## ZrBr in R-3m
r2SCAN results
mean plasma frequency within the layers in r2SCAN: 0.65 eV